First-principles data

Calculations on Na2PdO3 [C2/m] with LDA+U yield a mean atomic volume of 10.6 Å^3/atom. Calculations on NaLaAg2Cl6 [R3] (under 6 GPa pressure) with PET-MAD-S 1.6 (machine-learned potential) (remark: doubtful: it relaxed to a cell whose proportions differ from the given one's by over 8%) yield a mean atomic volume of 22.8 Å^3/atom.